{"compound": "Hf2MoO6", "space_group": "P-1, #2", "method": "r2SCAN+U", "remark": "the magnetic order is undecided", "net spin moment [μB per atom]": 0.22}
{"compound": "(0001) Mg3Hf5B8 surface", "space_group": "P-6m2, #187", "method": "r2SCAN meta-GGA", "surface energy γ [J/m2]": 0.85}
{"compound": "Cu2IrO4", "space_group": "P-1, #2", "method": "r2SCAN meta-GGA", "formation enthalpy [eV atom⁻¹]": -0.80}
{"compound": "Ti4Fe3CoSb4", "space_group": "P-43m, #215", "method": "r2SCAN meta-GGA", "shear modulus [GPa]": 66, "Young modulus [GPa]": 166}
{"compound": "Ag2ScRuO5", "space_group": "Cm, #8", "method": "r2SCAN meta-GGA", "formation enthalpy [eV atom⁻¹]": -1.54}
{"compound": "Mo2CoSn", "space_group": "Pnma, #62", "method": "r2SCAN meta-GGA", "largest atom-resolved magnetic moment [Bohr magnetons]": 1.31, "J_s [T]": 0.00, "magnitude of the spin polarisation of the Fermi-level density of states [%]": 0.00}
{"compound": "Cu2ZnO2", "space_group": "P41212, #92", "method": "r2SCAN meta-GGA", "atomic volume [A^3/atom]": 12.0}
{"compound": "Li2Mn(SO4)2", "space_group": "P21/c, #14", "method": "HSE06 hybrid DFT", "formation enthalpy [eV atom⁻¹]": -1.87}
{"compound": "Sr2Tc3O8", "space_group": "Cmmm, #65", "method": "HSE06 hybrid DFT", "calculated min. direct gap [eV]": 2.18, "mass density [g cm⁻³]": 6.37, "decomposition energy (negative if stable) [meV/atom]": 65}
{"compound": "SiTeO5", "space_group": "C2/c, #15", "method": "r2SCAN+rVV10", "formation enthalpy [eV atom⁻¹]": -1.85}
{"compound": "ZrVGe2", "space_group": "P21/m, #11", "method": "r2SCAN meta-GGA", "largest atom-resolved magnetic moment [Bohr magnetons]": 1.81, "J_s [T]": 0.00, "magnitude of the spin polarisation of the Fermi-level density of states [%]": 0.00, "ferromagnetic stabilization energy relative to the lowest competing magnetic order [meV per magnetic atom]": -28}
{"compound": "SrP", "space_group": "P-62m", "method": "r2SCAN+rVV10", "mass density [g cm⁻³]": 3.50, "decomposition energy (negative if stable) [meV/atom]": -19, "atomisation energy per atom [eV atom⁻¹]": 4.00}